DFT results

compound & system & theory & remark & ¹¹⁵In NQCC (C_Q) [MHz] \\
\hline
InGaZnO4 (amorphous) & In atom (bonded to 4 O; to 5 O without the defect; 2.33 Å from the defect) at an O vacancy (charge +2; the missing O was bonded to 2 In and 1 Ga; nearest metals In at 2.3 Å, In at 2.5 Å, Ga at 3.0 Å, In at 3.2 Å and Ga at 3.4 Å) & HSE06 on r2SCAN geometries & such values missed their lab check, which had only other elements; a learned potential made the glass & 148 \\